formula, symmetry, system, theory, remark, work function [eV], measured
tetragonal CaNiSi₃, No. 107, "(100) surface, t_film = 4.0 Å", HSE12s, -, 4.20, -
Ca2PdAu, -, "(010) film, about 9 Å thick (on the ordered crystal's own axes)", DFT-LDA, -, 2.84, -
Ni2TeSe3, R-3m, "sheet, 1 layer", rVV10, -, 4.92, -
trigonal WTiSi₂C₄, No. 156, "(112̄0) surface, t_film = 7.9 Å", r2SCAN+SOC, -, 4.20, -
orthorhombic ZrNb₂C₂, No. 71, "(100) surface, t_film = 9.7 Å", r2SCAN meta-GGA, -, 3.39, -
trigonal SbTeBr, No. 156, "two-dimensional crystal, 3 ML", rVV10, doubtful, 6.49, -
monoclinic ordered Ga₀.₈Al₀.₂As₀.₂Sb₀.₈, No. 8, "(010) surface, t_film = 6.4 Å", GGA-PBEsol, -, 4.78, -
monoclinic AgTeI, No. 12, "(010) surface, t_film = 10.5 Å", TM, -, 5.42, -
tetragonal BaSr₄Ca, No. 123, "(101) surface, t_film = 13.3 Å", DFT-LDA, -, 2.64, -
monoclinic V₅Pd, No. 12, "(100) surface, t_film = 13.3 Å", WC, -, 3.45, -
tetragonal TaPd₂Zn, No. 123, "(110) surface, t_film = 4.0 Å", r2SCAN meta-GGA, -, 4.38, -
hexagonal VSi₂, -, "(112̄0) surface, t_film = 9.8 Å", DFT-LDA, -, 4.56, VSi2 (P6222): work function = 3.2 eV (298 K)
Ti₂WSi₂, -, "(101)-oriented film, film thickness ~11 Å, plane indexed on the ordered lattice, Hf replacing the outermost Ti atoms", DFT-LDA, -, 3.99, -
trigonal NiPtBi₂, No. 164, "(112̄0) surface, t_film = 10.7 Å", r2SCAN+rVV10, -, 4.38, -
orthorhombic Ba₂Cu₃O₅, No. 71, "(010) surface, t_film = 5.9 Å", HSE06 hybrid DFT, -, 4.12, -
orthorhombic TaNb₅Mo₆, No. 71, "(001) surface, t_film = 20.3 Å", GGA-PBEsol, -, 4.55, -